According to HSE06, BNbO$_{4}$ (space group F-43m, no. 216) (biaxially strained by +2% in the (001) plane) has a calculated min. direct gap of 6.022 eV.
According to rVV10, HfSn$_{2}$Se$_{6}$ (space group R-3, no. 148) (+3.6% uniaxial strain parallel to [11-20]) has a cell volume per atom of 27.2 Å³ per atom.
According to LMBJ, MgZn$_{2}$WO$_{6}$ (space group R3, no. 146) has a conduction-band effective mass of 2.47 m_0.
At the r2SCAN level, MoPt (space group Pmma) (+1% uniaxial strain along [001], other dimensions held) shows a calculated band-gap energy of 0.00 eV.
At the r2SCAN level, NaBa2AgBr6 (space group R3) shows a lowest zone-center optical phonon frequency (negative if imaginary) of 43.80 cm^-1, a mean high-frequency relative permittivity of 3.126, a directionally averaged long-wavelength refractive index of 1.768 and an extraordinary minus ordinary refractive index of -0.022.
According to PBEsol, Ta$_{2}$Ru$_{2}$NiCo$_{3}$ (space group C2/m, no. 12) has an electron-phonon resistivity at 300 K of 21.3 uOhm cm.
According to PET-OMat-S (machine-learned potential), filled beta-cristobalite-type CsTaN$_{2}$ (space group Fd-3m, no. 227) has an isotropic aggregate V$_{P}$ of 4.743 km/s, a transverse elastic wave velocity in the polycrystal of 2.177 km/s and a Debye temperature from elastic wave velocities of 258.8 K.
At the PBEsol level, Ba3NF3 (space group P21/m) shows a calculated min. direct gap of 1.596 eV.